First-principles data

| Crystal | Symmetry | Method | Mean electron effective mass [m_e] |
|---|---|---|---|
| Ag2HgSiOTe3 | Cm | HSE06 | 0.16 |